First-principles data

* Sc<sub>2</sub>NiP in Amm2: r²SCAN-L volume 16.7 Å³/atom
* Hf<sub>2</sub>GaB<sub>6</sub> in P6/mmm: MACE-MPA-0 (machine-learned potential) (remark: without LO-TO splitting) highest zone-center phonon 780 cm-1